Calculations on silicon at the aluminum position (site 1 of 2) in InGaAlP3 in P3m1 (on 1 of 6 sublattice sites) with GGA-PBE (remark: doubtful) yield a total spin moment per cell of 0.371 Bohr magnetons and a maximum site-projected spin moment of 0.050 Bohr magnetons. With PET-OMat-S (machine-learned potential), we obtain for the (110) facet of CsCl-type CoFe (t_film = 10.0 Å) a specific surface energy of 2.31 J m⁻². Calculations on a 2D sheet of Hf2SnS6 with HSE06@PBE yield a conduction band minimum below the vacuum level of 5.12 eV. Calculations on the (100) surface of AlB2N3 in Imm2 (5.5 Å film) with HSEsol yield a computed min. direct gap of 4.242 eV. Calculations on the (10-10) facet of PbCa2F6 in P-3m1 (t_film = 6.8 Å) with PET-MAD-S 1.6+D3(BJ) (machine-learned potential) yield a specific surface energy of 0.82 J m⁻². Calculations on a 2D sheet of ScSb3STe5 with HSE06 (remark: doubtful: the step to a band edge, which was taken from another method's bands, may not hold here) yield an ionisation energy of 4.96 eV. With GGA-PBE, we obtain for MgCdS2 in P3m1 a mean atomic volume of 24.6 Å^3/atom. Calculations on MnCoPt3Ni3 in P4mm with MACE-MPA-0 (machine-learned potential) yield a K_0 of 207 GPa. With r²SCAN, we obtain for Ru4Co3 in R-3m a near-Fermi-level density of states (DOS, window half-width ≈ 0.2 eV) of 1.161 states/eV per atom, a degree of spin polarisation around E_F of -12.23 % and a maximum site-projected spin moment of 1.932 Bohr magnetons. Calculations on w-AlN with HSE06 yield a computed bandgap of 5.34 eV. In experiments on it, the band gap is 6.2 eV (2H, direct). Calculations on the (010) surface of α-HGaO2 in Pnma (6.0 Å film) with GGA-PBEsol yield an ionisation energy of 7.44 eV. With LDA, we obtain for a neutral indium vacancy (site 2 of 3) in In3GaN4 in P3m1 (32-atom host supercell) a total spin moment per cell of 2.921 Bohr magnetons and a maximum site-projected spin moment of 0.737 Bohr magnetons. Calculations on the (10-11) surface of W6Cr7 in R-3m (12.4 Å film) with r²SCAN (remark: doubtful) yield a vacuum work function of 4.45 eV. Calculations on the (100) facet of InBiGaAlSb4 in I-4 (t_film = 6.4 Å) with GGA-PBEsol yield a computed bandgap of 0.65 eV. With PET-MAD-S 1.6 (machine-learned potential), we obtain for a neutral P interstitial in Hf3Si3P8 in Imm2 (28-atom cell, from the pure elements) a formation energy of 1.39 eV. With GGA-PBEsol, we obtain for a neutral Ta vacancy in Hf2TaC3 in I4/mmm (30-atom cell, from the pure elements) (remark: doubtful: it includes the strain energy of another functional's geometry) a formation energy of 7.21 eV.